First-principles data

formula & system & functional & remark & result \\
\hline
SiHMe3 adsorbed on GaN(0001), with NH2 on three in four of the top Ga atoms and NH3 on the rest & intact molecule, surface coverage 0.95 nm^-2 & r²SCAN+rVV10 & the slab has an unscreened polarization field & deformation energy of the substrate 0.00 eV; deformation energy of the adsorbate 0.01 eV; interaction energy of the deformed adsorbate and surface -0.38 eV; nonlocal correlation contribution to the adsorption energy (dispersion) -0.24 eV \\
CO adsorption on AlN(10-10) bearing Al–NH$_{2}$ and N–H terminations, one per top atom & intact molecule, surface coverage 1.08 nm^-2 & r²SCAN+rVV10 & - & deformation energy of the substrate 0.01 eV; deformation energy of the adsorbate 0.00 eV; interaction energy of the deformed adsorbate and surface -0.18 eV; nonlocal correlation contribution to the adsorption energy (dispersion) -0.10 eV; ΔE$_{ZPE}$ on adsorption 0.02 eV; highest harmonic wavenumber of the adsorbate 2174 1/cm \\